MACE-MPA-0 (machine-learned potential) run on Sr₂ScSbO₆ (I4/m, No. 87) finished: volume per atom = 13 A^3/atom
RPBE run on ordered Sn₀.₂₅Ge₀.₅Si₀.₂₅O₂ (P2/m, No. 10), +0.5% biaxial strain parallel to (001) finished: theoretical bandgap = 1.8 eV